Computed values

Q: What does PBEsol give for PdNi2 (space group C2/c)?
A: The atomic volume is 12 A^3/atom.

Task: estimate the LDA result for an atomically thin sheet of monoclinic Ge₄SSeTe₂ (space group Pm, No. 6) (2 layers) (remark: doubtful: the gap is so narrow that the bands may be inverted).
Answer: hole effective mass (harmonic mean over directions) 0.263 mₑ

Q: What does PBEsol give for orthorhombic WTa$_{2}$Al$_{9}$ (space group Fmmm, no. 69)?
A: The a is 5.399 Å, the b-axis lattice constant is 8.412 Å, the unit-cell parameter c is 16.20 Å, the density ρ is 7.120 g/cm³, the average nearest-neighbor distance is 2.690 Å and the mean W–neighbor distance (12 nearest neighbors) is 2.789 Å.

Q: What does r2SCAN give for a neutral Ge-on-Si antisite in SnSi2Ge3 (space group I-4m2) (30-atom cell, from the pure elements) (remark: doubtful: it includes the strain energy of another functional's geometry)?
A: The E$_{f}$ is -0.1 eV.

Task: estimate the PBEsol result for trigonal ScInN$_{2}$ (space group P3m1, no. 156).
Answer: theoretical E$_{g}$ 1.4 eV

Q: What does PBE give for the (100) TiO$_{2}$-B surface (5.9 Å slab)?
A: The electron affinity (EA) is 4.5 eV.
When TiO2 (phase not stated) is measured, the electron affinity is 4 eV.

Q: What does PBEsol give for Hf at the Zr position (Hf$_{\mathrm{Zr}}$) in tetragonal ZrCoNiSi$_{2}$ (space group I-4m2, no. 119) (1-in-5 replacement)?
A: The substitutional energy is 0.3 eV.

Task: estimate the optB88-vdW result for the (001) rock-salt PbTe surface (12.9 Å slab).
Answer: ionization potential 4.9 eV
When PbTe (Fm-3m) is measured, the ionisation energy is 5 eV (sum of gap and electron affinity).

Q: What does optB88-vdW give for Co at the Ni position (Co$_{\mathrm{Ni}}$) (9-fold site) in hexagonal Ni$_{2}$Al$_{5}$ (space group P6$_{3}$/mmc, no. 194) (1-in-8 replacement) (remark: doubtful: it includes the strain energy of another functional's geometry)?
A: The substitutional energy is -0.2 eV.

Task: estimate the r2SCAN result for Ga2AlSbAs2 (space group P3m1).
Answer: atomic volume 25 A^3/atom

Task: estimate the r2SCAN result for neutral C in an interstitial position (C$_{\mathrm{i}}$) in gray antimony (Sb) (simulation box of 32 atoms).
Answer: DOS within ~0.4 eV of E$_{F}$ 0.266 states/eV per atom

Q: What does PBEsol give for the (010) monoclinic HfMoO$_{5}$ surface (space group Cm, no. 8) (5.7 Å slab)?
A: The surface energy per unit area is 0.4 J m⁻².

Task: estimate the r²SCAN+rVV10 result for a neutral Se-on-S antisite (Se$_{\mathrm{S}}$) in trigonal Pt$_{5}$S$_{2}$Se$_{8}$ (space group P-3m1, no. 164) (simulation box of 45 atoms).
Answer: DOS within ~0.4 eV of E$_{F}$ 0.211 states/eV per atom

Q: What does PBEsol give for the (010) orthorhombic Ta$_{2}$S$_{5}$ surface (space group Pmmn, no. 59) (15.0 Å slab)?
A: The surface energy per unit area is 0.6 J m⁻².

Q: What does PBEsol give for rhombohedral Ti$_{2}$CO (space group R-3m, no. 166) (remark: without LO-TO splitting)?
A: The maximum zone-center phonon frequency (no LO-TO splitting) is 699 1/cm.

Q: What does r²SCAN+SOC give for a thin (110)-oriented layer of AgCuNiSn (thickness ≈ 9 Å, In substituted for the outermost Sn) (remark: doubtful)?
A: The DOS within ~0.2 eV of E$_{F}$ is 0.493 states/eV per atom.